Calculated properties

crystal  symmetry  case  theory  result
CoAg2Al2  R3m  Cu substituting for Co, 1 in 7  PBEsol+DMFT  largest lasting magnetic moment of any d shell in the paramagnetic regime 0.602 μ_B; largest instantaneous d-electron local moment 1.502 μ_B
hexagonal IrCo5  P-62m, #189  (10-10) surface, 3.8 Å thick film  PBEsol+DMFT  largest lasting magnetic moment of any d shell in the paramagnetic regime 1.537 μ_B; largest instantaneous d-electron local moment 1.863 μ_B; mass enhancement factor 4.368
MoPd6In  P4/mmm  Sn substituting for In, 1 in 4  PBEsol+DMFT  largest lasting magnetic moment of any d shell in the paramagnetic regime 0.954 μ_B; largest instantaneous d-electron local moment 2.058 μ_B
Mn2RuZnN  P4/mmm  -  PBEsol+DMFT  largest lasting magnetic moment of any d shell in the paramagnetic regime 2.934 μ_B; largest instantaneous d-electron local moment 3.242 μ_B
cubic CrAsTe  P2_13, #198  point defect Te(As)⁰, cell size N_atoms = 24  PBEsol+DMFT  largest lasting magnetic moment of any d shell in the paramagnetic regime 3.401 μ_B; largest instantaneous d-electron local moment 3.609 μ_B
tetragonal Sc4Co3Ga  P4/mmm, #123  point defect Co(Ga)⁰, cell size N_atoms = 32  PBEsol+DMFT  largest lasting magnetic moment of any d shell in the paramagnetic regime 0.665 μ_B; largest instantaneous d-electron local moment 1.547 μ_B
hexagonal Sc3Hf3MnBi2  P-62m, #189  -  PBEsol+DMFT  largest lasting magnetic moment of any d shell in the paramagnetic regime 0.651 μ_B; largest instantaneous d-electron local moment 2.061 μ_B
trigonal CaMn2As2  P-3m1, #164  -  PBEsol+DMFT  largest lasting magnetic moment of any d shell in the paramagnetic regime 4.629 μ_B; largest instantaneous d-electron local moment 4.670 μ_B